Co6Si2B (P-62m) by r²SCAN -> volume 10.0 Å³ per atom
SrNiAl9 (P6_3/mmc) by r²SCAN -> bulk modulus 78 GPa
KHCl2 (I4/mcm) by HSE06 -> calculated band gap 7.02 eV
Ag2Mo3O9(SeO3) (P2_1/c) by r²SCAN -> hole mass (along a) 1.3 m_e, hole mass (normal to the ab plane) 8.8 m_e
YbNbF7 (P2_1/m) by r²SCAN -> magnetic moment 0.00 μB per atom
Eu(SCN)2 (C2/c) by r²SCAN -> mean Bader basin volume (Eu) 19.5 Å³, mean Bader basin volume (C) 10.0 Å³, mean Bader basin volume (N) 17.7 Å³, mean Bader basin volume (S) 27.0 Å³
Pt7AuBi2Sb2 (I4/mmm) by r²SCAN -> volume 21.1 Å³ per atom
YCrWO6 (P-31c) by r²SCAN+U -> electron effective mass 4.20 electron masses